DFT results

r2SCAN run on Pca21-phase HfO₂ with silicon on 3.12% of its cation sites and charge-uncompensated vacancies on 3.12% of its O sites, stress-free, Hf₃₁SiO₆₂ SQS supercell, one configuration (remark: not checked against measurements) finished: Hill bulk modulus = 208 GPa, Hill shear modulus = 108 GPa
PBEsol run on Ge-doped polar orthorhombic Hf₀.₂₅Zr₀.₇₅O₂ (Pca2₁) with Ge on 3.12% of cation sites, stress-free, Zr₂₄Hf₇GeO₆₄ SQS supercell, one configuration (remark: not checked against measurements) finished: Hill bulk modulus = 202 GPa, Hill shear modulus = 100 GPa
LDA run on Pca2₁ ZrO₂ with Sc on 3.12% and Ta on 3.12% of the cation sites, stress-free, Zr₃₀ScTaO₆₄ SQS supercell, one configuration (remark: not checked against measurements) finished: Hill bulk modulus = 224 GPa, Hill shear modulus = 110 GPa
HSE06 run on polar orthorhombic (Pca21) Hf0.5Zr0.5O2 with Sn on 6.25% of the cation sites, stress-free, one quasi-random Hf15Zr15Sn2O64 cell (remark: not checked against measurements) finished: Hill bulk modulus = 184 GPa, Hill shear modulus = 107 GPa
HSE06 run on polar orthorhombic (Pca21) ZrO2 with Al on 6.25% of the cation sites, Ce on 3.12% of the cation sites and compensating vacancies on 1.56% of the O sites, stress-free, one quasi-random Zr29Al2CeO63 cell (remark: not checked against measurements) finished: Hill bulk modulus = 195 GPa, Hill shear modulus = 90 GPa
r2SCAN+rVV10 run on tetragonal P42/nmc HfO₂ with V substituting 3.12% of the cation sites and N substituting 1.56% of the anion sites, stress-free, Hf₃₁VO₆₃N SQS supercell, one configuration (remark: not checked against measurements; the tetragonal cell is distorted, and is tetragonal only on average) finished: Hill bulk modulus = 202 GPa, Hill shear modulus = 73 GPa
PBEsol run on HfO₂ (polar orthorhombic Pca2₁) doped with Mg on 6.25% of the cation sublattice and charge-balanced by vacancies on 3.12% of O sites, stress-free, Hf₃₀Mg₂O₆₂ SQS supercell, one configuration (remark: not checked against measurements) finished: Hill bulk modulus = 209 GPa, Hill shear modulus = 99 GPa
r2SCAN run on polar o-phase Hf₀.₅Zr₀.₅O₂ (Pca2_1) doped with Ca on 3.12% of cation sites, with 1.56% of the O sites vacant for charge compensation and a further 3.12% vacant uncompensated, stress-free, Zr₁₆Hf₁₅CaO₆₁ SQS supercell, one configuration (remark: not checked against measurements) finished: Hill bulk modulus = 209 GPa, Hill shear modulus = 102 GPa
r2SCAN+rVV10 run on Pca2₁ ZrO₂ with Sr on 3.12% and Mo on 3.12% of the cation sites, stress-free, Zr₃₀SrMoO₆₄ SQS supercell, one configuration (remark: not checked against measurements) finished: Hill bulk modulus = 187 GPa, Hill shear modulus = 100 GPa
r2SCAN+rVV10 run on monoclinic (P21/c) HfO2 with Y on 12.5% of the cation sites and compensating vacancies on 3.12% of the O sites, with the dopants filling adjacent cation planes in turn, normal to the polar phase's c axis, stress-free, Hf28Y4O62 cell (remark: not checked against measurements) finished: Hill bulk modulus = 200 GPa, Hill shear modulus = 92 GPa
r2SCAN+rVV10 run on monoclinic (P21/c) ZrO2 with Lu on 6.25% of the cation sites and Nb on 6.25% of the cation sites, stress-free, one quasi-random Zr28Lu2Nb2O64 cell (remark: not checked against measurements) finished: Hill bulk modulus = 164 GPa, Hill shear modulus = 91 GPa
PBEsol run on orthorhombic Pca2₁ ZrO₂ with Ce on 12.5% of cation sites, the dopants ordered in consecutive neighbouring cation planes perpendicular to the polar phase's b axis, variable-cell relaxation to zero stress, Zr₂₈Ce₄O₆₄ supercell (remark: not checked against measurements) finished: Hill bulk modulus = 207 GPa, Hill shear modulus = 93 GPa
PBEsol run on ZrO₂ (polar orthorhombic Pca2₁) doped with Pr on 6.25% of the cation sublattice and charge-balanced by vacancies on 1.56% of O sites, stress-free, Zr₃₀Pr₂O₆₃ SQS supercell, one configuration (remark: not checked against measurements) finished: Hill bulk modulus = 195 GPa, Hill shear modulus = 93 GPa
r2SCAN run on polar orthorhombic ZrO₂ whose cation sites are 3.12% La and 3.12% Gd, with 1.56% of the O sites vacant to compensate, stress-free, Zr₃₀LaGdO₆₃ SQS supercell, one configuration (remark: not checked against measurements) finished: Hill bulk modulus = 193 GPa, Hill shear modulus = 97 GPa
r2SCAN+rVV10 run on Pca2₁ Hf₀.₅Zr₀.₅O₂ with In on 3.12% and Ta on 3.12% of the cation sites, stress-free, Hf₁₅Zr₁₅InTaO₆₄ SQS supercell, one configuration (remark: not checked against measurements) finished: Hill bulk modulus = 217 GPa, Hill shear modulus = 113 GPa
r2SCAN+rVV10 run on P21/c Hf₀.₅Zr₀.₅O₂ with 18.8% of the cations replaced by Ge, stress-free, Hf₁₃Zr₁₃Ge₆O₆₄ SQS supercell, one configuration (remark: not checked against measurements; the monoclinic phase is strongly distorted) finished: Hill bulk modulus = 190 GPa, Hill shear modulus = 81 GPa
r2SCAN+rVV10 run on Gd,Si-codoped t-ZrO₂ (P42/nmc) with 6.25% Gd and 3.12% Si on the cation sublattice and 1.56% of O sites vacant for charge compensation, stress-free, Zr₂₉Gd₂SiO₆₃ SQS supercell, one configuration (remark: not checked against measurements) finished: Hill bulk modulus = 201 GPa, Hill shear modulus = 66 GPa
HSE06 run on polar Pca2₁ ZrO₂ with cation-site Ga and anion-site F fractions of 3.12% and 1.56% respectively, stress-free, Zr₃₁GaO₆₃F SQS supercell, one configuration (remark: not checked against measurements) finished: Hill bulk modulus = 200 GPa, Hill shear modulus = 103 GPa
r2SCAN+rVV10 run on P21/c HfO₂ with 6.25% of the cations replaced by Ce, stress-free, Hf₃₀Ce₂O₆₄ SQS supercell, one configuration (remark: not checked against measurements) finished: Hill bulk modulus = 181 GPa, Hill shear modulus = 97 GPa
r2SCAN+rVV10 run on polar orthorhombic (Pca21) ZrO2 with In on 3.12% of the cation sites and Ta on 3.12% of the cation sites, stress-free, one quasi-random Zr30InTaO64 cell (remark: not checked against measurements) finished: Hill bulk modulus = 208 GPa, Hill shear modulus = 108 GPa
r2SCAN+rVV10 run on polar orthorhombic (Pca21) Hf0.5Zr0.5O2 with Al on 3.12% of the cation sites and Ta on 3.12% of the cation sites, stress-free, one quasi-random Hf15Zr15AlTaO64 cell (remark: not checked against measurements) finished: Hill bulk modulus = 211 GPa, Hill shear modulus = 111 GPa
r2SCAN+rVV10 run on ZrO₂ (polar orthorhombic Pca2₁) doped with Mn on 6.25% of the cation sublattice and charge-balanced by vacancies on 3.12% of O sites, stress-free, Zr₃₀Mn₂O₆₂ SQS supercell, one configuration (remark: not checked against measurements) finished: Hill bulk modulus = 199 GPa, Hill shear modulus = 95 GPa
r2SCAN+rVV10 run on polar orthorhombic (Pca21) HfO2 with In on 6.25% of the cation sites and Nb on 6.25% of the cation sites, stress-free, one quasi-random Hf28In2Nb2O64 cell (remark: not checked against measurements) finished: Hill bulk modulus = 219 GPa, Hill shear modulus = 116 GPa
r2SCAN+rVV10 run on monoclinic (P21/c) Hf0.5Zr0.5O2 with Al on 12.5% of the cation sites and Ta on 12.5% of the cation sites, stress-free, one quasi-random Hf12Zr12Al4Ta4O64 cell (remark: not checked against measurements) finished: Hill bulk modulus = 208 GPa, Hill shear modulus = 91 GPa
r2SCAN+rVV10 run on HfO₂:La,Sc (P21/c monoclinic), La on 3.12% and Sc on 3.12% of cation sites, compensating vacancies on 1.56% of O sites, stress-free, Hf₃₀LaScO₆₃ SQS supercell, one configuration (remark: not checked against measurements) finished: Hill bulk modulus = 180 GPa, Hill shear modulus = 98 GPa
r2SCAN+rVV10 run on tetragonal (P42/nmc) ZrO₂ co-doped with 6.25 at.% Y and 6.25 at.% Ta (cation basis), stress-free, Zr₂₈Y₂Ta₂O₆₄ SQS supercell, one configuration (remark: not checked against measurements) finished: Hill bulk modulus = 185 GPa, Hill shear modulus = 67 GPa
r2SCAN+rVV10 run on Y,Ge-codoped t-Hf₀.₅Zr₀.₅O₂ (P42/nmc) with 12.5% Y and 6.25% Ge on the cation sublattice and 3.12% of O sites vacant for charge compensation, stress-free, Hf₁₃Zr₁₃Y₄Ge₂O₆₂ SQS supercell, one configuration (remark: not checked against measurements; the tetragonal cell is distorted, and is tetragonal only on average) finished: Hill bulk modulus = 189 GPa, Hill shear modulus = 58 GPa
r2SCAN+rVV10 run on Hf₀.₅Zr₀.₅O₂ (polar orthorhombic Pca2₁) doped with Be on 3.12% of the cation sublattice and charge-balanced by vacancies on 1.56% of O sites, stress-free, Zr₁₆Hf₁₅BeO₆₃ SQS supercell, one configuration (remark: not checked against measurements) finished: Hill bulk modulus = 208 GPa, Hill shear modulus = 105 GPa
PBEsol run on polar orthorhombic (Pca21) HfO2 with Y on 12.5% of the cation sites and Nb on 12.5% of the cation sites, stress-free, one quasi-random Hf24Y4Nb4O64 cell (remark: not checked against measurements) finished: Hill bulk modulus = 200 GPa, Hill shear modulus = 103 GPa
r2SCAN+rVV10 run on tetragonal (P42/nmc) HfO2 with Y on 6.25% of the cation sites, Si on 3.12% of the cation sites and compensating vacancies on 1.56% of the O sites, stress-free, one quasi-random Hf29Y2SiO63 cell (remark: not checked against measurements) finished: Hill bulk modulus = 204 GPa, Hill shear modulus = 66 GPa
LDA run on polar orthorhombic ZrO₂ containing Si on 12.5% of the cation sites in a planar arrangement, adjacent cation planes normal to the a axis being filled in turn, variable-cell relaxation to zero stress, Zr₂₈Si₄O₆₄ supercell (remark: not checked against measurements) finished: Hill bulk modulus = 221 GPa, Hill shear modulus = 92 GPa
PBEsol run on polar orthorhombic (Pca21) ZrO2 with Nb on 6.25% of the cation sites and N on 3.12% of the anion sites, stress-free, one quasi-random Zr30Nb2O62N2 cell (remark: not checked against measurements) finished: Hill bulk modulus = 205 GPa, Hill shear modulus = 103 GPa